Calculated properties

formula; system; functional; remark; isotropic hf interaction constant a of ⁶⁹Ga [MHz]; axial hyperfine coupling constant b of ⁶⁹Ga (with A∥ = a + 2b) [MHz]
GaN (gallium nitride); Mg incorporated on the Ga sublattice adjacent to Mn incorporated on the Ga sublattice, charge 0, spin 3/2, about Cs symmetry, nucleus: Ga with 4 N at 1.90 to 2.01 Å, 3.23 Å from the atom with the most spin, mean of 2 alike; r2SCAN on HSE06 geometries; "the isotropic part lacks core polarization; in a test radical the isotropic part was over 25% off the all-electron value"; 30.1; 1.68
monoclinic Ga2O3; vacancy on the O sublattice adjacent to a vacancy on the O sublattice, charge +1, spin 1/2, on the O site with 3 Ga at a mean 1.91 Å and the O site with 3 Ga at a mean 1.87 Å, about C1 symmetry, nucleus: Ga with 5 O at 1.90 to 2.03 Å, 3.42 Å from the atom with the most spin; PBEsol on HSE06 geometries; "this charge is never the stable one; the isotropic part lacks core polarization"; 51.5; 4.73